Computed values

ordered Sr₀.₂₅Ca₀.₇₅GeO₃ in #6 was studied in PBEsol, where its formation energy equals -2.37 eV/atom.

Within PBEsol, the Cr-Au compound CrAu₅ in #12 is found to have a formation energy of 0.06 eV/atom.

the Au-Cu-In compound AuCu₄In₃ in #156 was studied in PET-OMat-S (machine-learned potential), where its formation energy equals 0.16 eV/atom.

Within HSE06, the V-Ta compound V₅Ta in #189 (remark: doubtful: it includes the strain energy of another functional's geometry) is found to have a formation energy of 0.31 eV/atom.

Within SevenNet-l3i5 (machine-learned potential), the Ru-Ag-Cu-Ni compound Ru₆Ag₆CuNi₃ in #42 is found to have a formation energy of 0.40 eV/atom.

Within LDA, RbZrBr₃ (rubidium zirconium bromide) in #194 is found to have a formation energy of -1.78 eV/atom.

LuAgP₂ (lutetium silver phosphide) in #129 was studied in r²SCAN, where its formation energy equals -0.75 eV/atom.

SrAg2GeO4 in I222 was studied in SevenNet-0 (machine-learned potential), where its formation energy equals -1.43 eV/atom.

Within HSE06, KMg4PAs2 in P4/mmm is found to have a formation energy of -0.75 eV/atom.

CdSnSTe in #10 was studied in r²SCAN, where its formation energy equals -0.39 eV/atom.

Within PET-OMat-S (machine-learned potential), PbMgSn₂SeS₃ in #8 is found to have a formation energy of -0.66 eV/atom.

Within r²SCAN, CaFeAuSi₂ (calcium iron gold silicide) in #119 (remark: not the ground state; doubtful) is found to have a formation energy of -0.40 eV/atom.

Zn2Hg2SeTe3 in P3m1 was studied in MACE-MPA-0 (machine-learned potential), where its formation energy equals -0.34 eV/atom.

In₃BAs₄ in #38 was studied in r²SCAN, where its formation energy equals -0.08 eV/atom.

Within rev-vdW-DF2, MgHg2ZnO4 in Pmm2 is found to have a formation energy of -1.10 eV/atom.

the Ru-Ir-Ag-Cu compound RuIr₂AgCu₄ in #166 was studied in PBEsol, where its formation energy equals 0.32 eV/atom.